Task: estimate the PBEsol+U result for a Sn-for-Sb substitution in a sheet of MnSb₂F₁₂ (16.7% Sn doping) (remark: doubtful).
Answer: ionization potential 9.21 eV

Task: estimate the DFT (PBEsol) result for the GeSi₅ (100) surface (space group I4̄m2) (H-terminated 5.8 Å slab).
Answer: ionization potential 4.77 eV

Task: estimate the DFT (PBE) result for the ordered Hf₀.₅Zr₀.₅O₂ (110) surface (space group I4₁/a) (t_film = 5.4 Å).
Answer: ionization potential 5.07 eV

Task: estimate the HSE06@PBE result for the β-ZnP₂ (001) surface (t_film = 7.4 Å) (remark: doubtful: the step to a band edge, which was taken from another method's bands, may not hold here).
Answer: ionization potential 5.26 eV

Q: What does revPBE give for the ordered PbS₀.₅Se₀.₅ (112̄0) surface (space group R3̄m) (t_film = 8.5 Å)?
A: The ionization potential is 4.49 eV.

Q: What does r2SCAN meta-GGA give for the α-GeTe (112̄0) surface (t_film = 8.4 Å)?
A: The ionization potential is 4.90 eV.

Q: What does HSE03 give for the Ga₂InAs₃ (010) surface (space group Imm2) (t_film = 12.5 Å)?
A: The ionization potential is 5.19 eV.

Q: What does HSE06@PBE give for the GaBP₂ (112̄0) surface (space group P3m1) (t_film = 7.0 Å)?
A: The ionization potential is 5.57 eV.

Q: What does HSE06@PBE give for the Mg₃SSe₂ (112̄0) surface (space group P3m1) (t_film = 8.3 Å)?
A: The ionization potential is 6.91 eV.

Task: estimate the PBE+D3(BJ) result for a sheet of Mo₃S₄Te₂ (space group Cm) (2 ML) (remark: doubtful).
Answer: ionization potential 3.84 eV

Task: estimate the PBE+D3(BJ) result for a sheet of WMoS4 (space group Pm) (1 layer).
Answer: ionization potential 5.78 eV

Task: estimate the optB86b-vdW result for the B1 PbS (110) surface (t_film = 18.8 Å).
Answer: ionization potential 4.32 eV
Experiment gives PbS (Fm-3m) an ionisation energy of 5 eV (photoemission threshold).

Task: estimate the DFT-LDA result for the (110) surface of ThSiO4 (space group I41/amd) (7.6 Å film).
Answer: ionization potential 7.27 eV

Task: estimate the rev-vdW-DF2 result for a sheet of PbSe (space group Cmcm) (2 ML).
Answer: ionization potential 4.63 eV

Q: What does r2SCAN meta-GGA give for the (100) surface of In3Cu5O4 (space group P2) (4.5 Å film)?
A: The ionization potential is 4.40 eV.

Q: What does DFT (PBEsol) give for the Pt₃Mg₂O₈ (0001) surface (space group R3̄m) (t_film = 14.5 Å)?
A: The ionization potential is 6.70 eV.